Simulation summary

| Compound | Symmetry | Theory | Result | experiment |
|---|---|---|---|---|
| Au | - | r²SCAN | density 18.65 g/cm³; cohesive energy 3.42 eV/atom; states at Fermi level 0.268 per eV per atom | density = 19.29 g/cm³ (fcc, 273 K), cohesive energy = 368.2 kJ/mol (heat of sublimation) |
| CaNiSi | P4/nmm, tetragonal | r²SCAN | density 3.82 g/cm³; energy above competing phases 15 meV/atom; cohesive energy 4.38 eV/atom; states at Fermi level 0.64 per eV per atom | - |
| Mg5RhPd5Pb | Pmmm, orthorhombic | r²SCAN | density 8.21 g/cm³; energy above competing phases 40 meV/atom; cohesive energy 3.70 eV/atom; states at Fermi level 0.37 per eV per atom | - |
| SbO(AsO4) | Pnma, orthorhombic | r2SCAN+rVV10 | density 5.07 g/cm³; energy above competing phases 19 meV/atom; cohesive energy 4.29 eV/atom | - |
| NiInHfTe2 | Pmna, orthorhombic | r²SCAN | density 7.66 g/cm³; energy above competing phases 203 meV/atom; cohesive energy 4.08 eV/atom; states at Fermi level 0.46 per eV per atom | - |
| Na2BiCu4O8 | P21/c | r²SCAN | density 5.66 g/cm³; energy above competing phases 45 meV/atom; cohesive energy 3.86 eV/atom; states at Fermi level 0.22 per eV per atom | - |
| Ca2AlO3Cl | P4/nmm, tetragonal | r2SCAN+rVV10 | density 3.36 g/cm³; energy above competing phases -10 meV/atom; cohesive energy 5.83 eV/atom | - |
| CaScSb | P4/nmm | GGA-PBEsol | density 4.34 g/cm³; states at Fermi level 1.00 per eV per atom | - |
| Zn8P12ON24 | P-43m | r²SCAN | density 4.01 g/cm³; energy above competing phases 27 meV/atom; cohesive energy 4.37 eV/atom | - |
| Ra7Ti8O24 | Pm-3m, cubic | r2SCAN+rVV10 | density 7.50 g/cm³; energy above competing phases 105 meV/atom; cohesive energy 6.25 eV/atom; states at Fermi level 0.44 per eV per atom | - |
| Cs6PtGa4S10 | Immm, orthorhombic | r²SCAN | density 3.85 g/cm³; cohesive energy 3.60 eV/atom | - |
| In3Ga5O12 | Ia-3d | r²SCAN | density 6.62 g/cm³; energy above competing phases 44 meV/atom; cohesive energy 4.73 eV/atom | - |